Simulation summary

We ran r2SCAN+rVV10 on perovskite CaSnO3 (010)/TiO2 (112) [I41/amd] and found that its work of separation (WoS) is 1.66 J m-2, its d_min (film–substrate) is 1.91 Å and its interfacial dipole shift is -0.770 eV. We ran r2SCAN+rVV10 on the Tl (0001)/S-terminated Ti2SC (0001) interface and found that its interfacial cleavage energy is 1.09 J m-2, its work of adhesion Wad (at most 2γ_metal) is 0.938 J m-2, its equilibrium wetting angle θeq is 0 ° and its equilibrium interface separation deq is 2.55 Å. When R-3c Ti2O3(0001) on F-43m ZnTe(111)A, fit 2 is calculated with r2SCAN+rVV10 (remark: this method failed a lab check: work of separation), the work of separation (WoS) is 1.04 J m-2. We ran r2SCAN+rVV10 on CsCl-type TbZn (111)/hexagonal Ti (0001) and found that its work of separation (WoS) is 2.95 J m-2, its d_min (film–substrate) is 2.71 Å and its contact potential difference is -0.911 eV. When tetragonal FePt (101)/cubic Rb2S (111) is calculated with r2SCAN+rVV10 (remark: this method failed a lab check: work of separation), the work of separation (WoS) is 0.817 J m-2. When cubic ScAs (100)/cubic Ir (100) is calculated with r2SCAN+rVV10, the work of separation (WoS) is 3.86 J m-2, the d_min (film–substrate) is 2.59 Å and the contact potential difference is -1.40 eV. We ran r2SCAN+rVV10 on tetragonal Mo2B (101)/rhombohedral PdCoO2 (01-15) and found that its work of separation (WoS) is 4.30 J m-2, its d_min (film–substrate) is 2.02 Å and its contact potential difference is -0.215 eV. We ran r2SCAN+rVV10 on Fm-3m Xe(110) on F-43m InP(110) and found that its work of separation (WoS) is 0.232 J m-2, its d_min (film–substrate) is 3.48 Å and its interfacial dipole shift is -0.682 eV. We ran r2SCAN+rVV10 on Pna21 BeSiN2(010) on P3121 GeO2(10-11) and found that its work of separation (WoS) is 2.28 J m-2, its d_min (film–substrate) is 1.61 Å and its interfacial dipole shift is -0.758 eV. When I4/mcm Ir3Si(001) on P2/c YTaO4(001) is calculated with r2SCAN+rVV10 (remark: this method failed a lab check: work of separation), the work of separation (WoS) is 1.66 J m-2. We ran r2SCAN+rVV10 on P63/mmc La(0001) on R-3 Y6WO12(11-20) (remark: this method failed a lab check: work of separation) and found that its work of separation (WoS) is 1.68 J m-2. When C-type Gd2O3 (110)/cubic CdSe (110) is calculated with r2SCAN+rVV10, the work of separation (WoS) is 0.682 J m-2, the d_min (film–substrate) is 2.19 Å and the interfacial dipole shift is -1.52 eV. We ran r2SCAN+rVV10 on α-Pt2Si (112)/tetragonal FePt (001) and found that its work of separation (WoS) is 3.99 J m-2, its d_min (film–substrate) is 2.28 Å and its contact potential difference is 0.766 eV. When rhombohedral SnSb2Te4 (0001)/hexagonal CdS (11-20) is calculated with r2SCAN+rVV10, the work of separation (WoS) is 0.232 J m-2, the d_min (film–substrate) is 3.48 Å and the interfacial dipole shift is -0.246 eV. We ran r2SCAN+rVV10 on hexagonal Ti (0001)/PuBr3-type DyCl3 (010), lattice match 2 (remark: this method failed a lab check: work of separation) and found that its work of separation (WoS) is 0.573 J m-2. We ran r2SCAN+rVV10 on marcasite-type CuSe2 (010)/cubic CoSi2 (111) and found that its work of separation (WoS) is 1.37 J m-2, its d_min (film–substrate) is 2.33 Å and its contact potential difference is -0.138 eV. When Cmcm ZrSi2(001) on R-3m SrSn2As2(0001), fit 2 is calculated with r2SCAN+rVV10, the work of separation (WoS) is 0.828 J m-2, the d_min (film–substrate) is 2.59 Å and the contact potential difference is 0.660 eV. We ran r2SCAN+rVV10 on perovskite LaRhO3 (100)/cubic AlP (110) and found that its work of separation (WoS) is 2.50 J m-2, its d_min (film–substrate) is 1.78 Å and its interfacial dipole shift is -0.758 eV. When R-3m Bi2Se3(0001) on P-3m1 MgI2(0001) is calculated with r2SCAN+rVV10, the work of separation (WoS) is 0.234 J m-2, the d_min (film–substrate) is 3.94 Å and the interfacial dipole shift is 0.112 eV. We ran r2SCAN+rVV10 on orthorhombic YCuS2 (100)/tetragonal Bi2OS2 (001) and found that its work of separation (WoS) is 0.542 J m-2, its d_min (film–substrate) is 2.87 Å and its interfacial dipole shift is 0.426 eV. When cubic TaN (100)/fcc Cu (100), lattice match 3 is calculated with r2SCAN+rVV10, the work of separation (WoS) is 2.53 J m-2, the d_min (film–substrate) is 2.28 Å and the contact potential difference is -1.85 eV. When trigonal HfS2 (0001)/rhombohedral InSe (0001) is calculated with r2SCAN+rVV10, the work of separation (WoS) is 0.239 J m-2, the d_min (film–substrate) is 3.49 Å and the interfacial dipole shift is 0.0967 eV. When D022 NbGa3 (101)/hexagonal Co (0001) is calculated with r2SCAN+rVV10, the work of separation (WoS) is 3.49 J m-2, the d_min (film–substrate) is 2.27 Å and the contact potential difference is -0.472 eV. We ran r2SCAN+rVV10 on Im-3m Na(110) on C2/m Nb6C5(021) and found that its work of separation (WoS) is 1.36 J m-2, its d_min (film–substrate) is 2.45 Å and its contact potential difference is -0.494 eV.